crystal, system, functional, remark, "Hf 4f7/2 core-level binding energy (CLBE, from the surface's pre-adsorption vacuum level, aligned to one measured peak) [eV]"
"fluorinated monoclinic HfO2(001), with 7.6 bridging F per nm²", "surface Hf atom (bonded to 4 O and 2 F, and to Cl of the adsorbate; 1.1 Å below the adsorbate-free surface's top heavy atom) beside reacted SiCl4 (split into Cl3Si (on Hf and O) and Cl (on Hf)), coverage 0.95 per nm²", r²SCAN ΔSCF on r²SCAN+rVV10 geometries, "its lab check passed, but had no case like this; one of several forms of this termination; the surface is metastable, as it has a lower form; its calibration, in a metal, may not carry over; other products may be lower; less sure for a transition metal in a compound", 22.66